Computed values

- LiCuTe (space group F4̄3m, #216): DFT-r2SCAN bulk modulus B0 49 GPa
- SbTeSe (space group C2/m, #12): r2SCAN+rVV10 bulk modulus B0 26 GPa
- CuAsTe (space group Pnma), (010) surface: r2SCAN+rVV10 surface energy γ 0.53 J m⁻²
- chalcopyrite AgGaSe₂: DFT-r2SCAN bulk modulus B0 57 GPa [experimental value: bulk modulus = 54.8 GPa (chalcopyrite)]
- Zr₃Pd₄Sb₄ (space group P4̄3m, #215): HSE06 with spin-orbit coupling difference between the direct and fundamental band gaps (HSE06+SOC) 0.33 eV, decrease in the HSE06 bandgap on including SOC -0.01 eV
- ScSbTe3 (space group Pnma): DFT-r2SCAN G 12 GPa, modulus of elasticity in tension 30 GPa
- FeSi-type OsSi (space group P2₁3, #198): DFT-r2SCAN ρ 13.46 g/cc, decomposition energy (negative if stable) -2 meV per atom, atomization energy per atom 6.73 eV atom⁻¹ [experimental value: density = 13.704 g/cm³ (X-ray)]
- Ga₂GeO₅ (space group Pnnm, #58): DFT-r2SCAN G 63 GPa, modulus of elasticity in tension 163 GPa
- Ni₂V₈O₁₅ (space group C2/c, #15): r2SCAN+U ρ 5.10 g/cc, decomposition energy (negative if stable) 19 meV per atom, electronic DOS g(EF) 0.14 per eV per atom
- Sr₈Fe₈O₂₃ (space group I4/mmm, #139): DFT-HSE06 (remark: the magnetic order is undecided) net spin moment 0.41 μB per atom
- PbTi₃O₇ (space group P2₁/m, #11), (101) surface: DFT-r2SCAN surface energy γ 0.72 J m⁻²
- Ca₃Mo₂O₇ (space group Cc, #9): derived from the RPA on the spins' coupling (on r2SCAN+U's orbitals) RPA energy of the ferromagnetic state relative to the most stable antiparallel order 73 meV per magnetic atom